A 2D slab of SnGeSe₂ was studied in DFT (LDA), where its electron effective mass m* equals 0.12 mₑ.
the tantalum niobium nitride Ta₂NbN₃ (space group P6̄) was studied in PET-OMat-S (machine-learned potential), where its shear modulus (VRH average) equals 173.8 GPa, its Young's modulus E in the Hill approximation equals 436.8 GPa, its C11 equals 500.8 GPa, its C12 equals 214.7 GPa, its C13 equals 159.9 GPa and its C33 equals 622.7 GPa.
Within DFT-PBE, D022 hafnium trialuminide (space group I4/mmm) is found to have a volume per atom of 17.4 Å³ per atom.
the Tm-Y-Ag compound TmYAg₂ (space group Fm3̄m) ((111) in-plane biaxial strain of -1.5%) was studied in MACE-MPA-0 (machine-learned potential), where its volume per atom equals 23.4 Å³ per atom.
Within DFT-r2SCAN, TiRuSrBaO₆ (space group I4̄m2) is found to have a total magnetic moment per atom of 0.20 μB/atom.
the bismuth iron aluminum oxide Bi₂FeAlO₆ (space group P4/mmm) (at 4.5 GPa) was studied in optB88-vdW (remark: doubtful), where its total magnetic moment per atom equals 0.15 μB/atom.
β-H₂CoO₂ was studied in r²SCAN+rVV10, where its volume per atom equals 7.6 Å³ per atom.
Within MACE-MPA-0 (machine-learned potential), TaTiCo6 (space group P-6m2) is found to have a C44 of 65.00 GPa.